At the HSE level, Cd3HgZn2Te6 (P3m1) (at 1.5 GPa) shows a V/N of 32.1 Å³/atom.